Computed values

[r²SCAN with HSE06 band edges] ZnO(0001) covered by YSn3 (remark: this method failed its lab check): electron barrier = -0.04 eV, hole barrier = 2.54 eV
[r²SCAN+rVV10 with HSE06 band edges] Fm-3m TiC(100) on Fm-3m CoO(100) (remark: this method failed a lab check: a barrier's change between two metals on one substrate): electron barrier = 2.02 eV, hole barrier = 1.60 eV
[r²SCAN+rVV10 with HSE06 band edges] Pm-3n W(111) on Fm-3m ZrO2(111) (remark: this method failed a lab check: a barrier's change between two metals on one substrate): electron barrier = 1.37 eV, hole barrier = 3.63 eV
[r²SCAN+rVV10 with HSE06 band edges] hexagonal TaB2(10-11)/cubic BN(110) Schottky contact (remark: this method failed a lab check: a barrier's change between two metals on one substrate): electron barrier = 3.08 eV, hole barrier = 2.72 eV
[r²SCAN+rVV10 with HSE06 band edges] Bi(0001)–PbF2(111) (fluorite type) interface: electron barrier = 2.39 eV
[r²SCAN with HSE06 band edges] Si(110) covered by Ti3Rh5 (remark: this method failed its lab check): electron barrier = 0.63 eV, hole barrier = 0.49 eV
[r²SCAN with HSE06 band edges] ZnSe(001) covered by Gd (remark: this method failed a lab check: a barrier's change between two contacts on one III–V crystal; this method failed a lab check: a barrier's change between two nitrides or other such compounds on Si or Ge; 4f levels left out): electron barrier = 0.36 eV, hole barrier = 1.93 eV
[r²SCAN+rVV10 with HSE06 band edges] Ni(001) on Pb-ended PbTiO3(100) (tetragonal perovskite structure): electron barrier = 1.28 eV
[r²SCAN+rVV10 with HSE06 band edges] Hf(0001) on Sr-ended SrHfO3(101) (orthorhombic perovskite structure): electron barrier = 1.43 eV
[r²SCAN+rVV10 with HSE06 band edges] cubic SrPd2(111)/α-GaGeTe(0001) Schottky contact (remark: this method failed a lab check: a barrier's change between two metals on one substrate): electron barrier = 0.19 eV, hole barrier = 0.61 eV
[r²SCAN+rVV10 with HSE06 band edges] hexagonal YGa2(11-20)/trigonal SrZn2P2(0001) Schottky contact (remark: this method failed a lab check: a barrier's change between two metals on one substrate): electron barrier = 1.02 eV, hole barrier = 0.42 eV
[r²SCAN with HSE06 band edges] GaN(000-1) covered by HfN (remark: this method failed its lab check): electron barrier = 1.05 eV, hole barrier = 2.10 eV